Co1 Si2 in Fm3̄m, No. 225, fluorite structure, [111] tension at a constant hydrostatic pressure of 8 GPa, other stress components relaxed, stress and strain relative to the hydrostatic state by r2SCAN (remark: the structure may change to another form before the highest stress) → frequency of the softest non-translational phonon mode in a small supercell under 17.5% tensile strain (negative values denote imaginary modes) 2.29 THz, frequency of the softest non-translational phonon mode in a small supercell under 22.5% tensile strain (negative values denote imaginary modes) 1.23 THz